{"formula": "hexagonal indium phosphide", "sg": "P63mc", "case": "B4 structure, tensile axis ∥ [10-10], uniaxial stress state", "xc": "r2SCAN", "remark": "on a k-mesh that may miss the band edges", "theoretical band gap at 0% tensile strain [eV]": 1.09, "theoretical band gap at 1% tensile strain [eV]": 1.04, "theoretical band gap at 2.5% tensile strain [eV]": 0.95, "theoretical band gap at 5% tensile strain [eV]": 0.79, "theoretical band gap at 7.5% tensile strain [eV]": 0.60, "theoretical band gap at 10% tensile strain [eV]": 0.41}